First-principles data

We ran PBE0 on a Ca–Cu defect pair (Ca_Al–Cuᵢ) in α-Al₂O₃ (R3̄c) (remark: Ca_Al–Cu_i(+3) may not be converged) and found that its binding energy ((Ca_Al–Cuᵢ)••• from Ca_Al× + Cuᵢ•••, energy released on pairing) is 0.66 eV.
We ran HSE06 on the (011) facet of BPS₄ (I222) (terminated by S over S and BP, from the bulk band edges) and found that its E_vac − E_VBM is 6.55 eV.
When the (001) surface of Ag2CdSiSe2S2 (C2) (ending in half a plane of Cd over Se, from the bulk band edges) is calculated with HSE06, the electron affinity is 4.27 eV.
We ran HSE06 on a C–Zn defect pair (C_N–Zn_Ga) in GaN and found that its total magnetic moment in charge state +4 is 0 μ_B, its total magnetic moment in charge state -1 is 1 μ_B and its total magnetic moment in charge state -2 is 0 μ_B.
When Ti on Mg's site in LiNbO3-type MgTiO3 (R3c) is calculated with r²SCAN with HSE06 band edges, the transition level ε(+/2+) measured from the VBM is 3.84 eV, the transition level ε(+/2+) measured down from the CBM is 1.27 eV, the transition level ε(0/+) measured from the VBM is 4.22 eV, the transition level ε(0/+) measured down from the CBM is 0.89 eV, the transition level ε(-/0) measured from the VBM is 4.43 eV and the transition level ε(-/0) measured down from the CBM is 0.68 eV.
When the (145̄0) facet of La₃Pt₄ (R3̄) (terminated by Pt over La) is calculated with r²SCAN, the outward relaxation of surface Pt atoms relative to the slab center is -0.30 Å.
When the P self-interstitial (Pᵢ) in SrCa₂P₂ (P3̄m1) is calculated with HSE06 (remark: further charges may be stable), the transition level ε(3-/-) measured from the VBM is 2.06 eV and the transition level ε(3-/-) measured down from the CBM is 0.26 eV.
When a Hg vacancy (V_Hg) in ordered Hg₀.₂₅Cd₀.₇₅S (P4̄3m) (optimal growth conditions for forming the defect) is calculated with r²SCAN+rVV10 with HSE06 band edges (remark: further charges may be stable), the formation energy E_f of the defect with charge +4 for a Fermi level at the top of the valence band is 1.35 eV, the formation energy E_f of the defect with charge +3 for a Fermi level at the top of the valence band is 1.52 eV, the formation energy E_f of the defect with charge +2 for a Fermi level at the top of the valence band is 1.46 eV, the formation energy E_f of the defect with charge 0 for a Fermi level at the top of the valence band is 2.60 eV, the formation energy E_f of the defect with charge -1 for a Fermi level at the top of the valence band is 3.12 eV and the formation energy E_f of the defect with charge -2 for a Fermi level at the top of the valence band is 3.92 eV.
When the Se self-interstitial (Seᵢ) in Rb₂Pd₃Se₄ (Fddd) (optimal growth conditions for forming the defect) is calculated with r²SCAN+rVV10 with HSE06 band edges (remark: further charges may be stable), the formation energy E_f of the defect with charge 0 for a Fermi level at the top of the valence band is 1.39 eV, the formation energy E_f of the defect with charge -1 for a Fermi level at the top of the valence band is 3.07 eV and the formation energy E_f of the defect with charge -2 for a Fermi level at the top of the valence band is 5.14 eV.
We ran r²SCAN on the (201̄) facet of YVOSe₂ (C2/m) (terminated by half a layer of V over Se) and found that its outward relaxation of surface V atoms relative to the slab center is -1.11 Å.
When the (110) facet of Co₄Ga₃Ge (P4/mmm) (terminated by Co₄Ga₃Ge over Co₄Ga₃Ge) is calculated with r²SCAN, the work function Φ is 4.76 eV.
When an O vacancy (V_O) in Ba₂Ca(BO₃)₂ (C2/m) (8j, frac. coords. 0.02 0.28 0.27) is calculated with r²SCAN with HSE06 band edges, the number of unpaired electrons in the +2 charge state is 0.00, the number of unpaired electrons in the +1 charge state is 1, the number of unpaired electrons in the 0 charge state is 0.00 and the number of unpaired electrons in the -1 charge state is 1.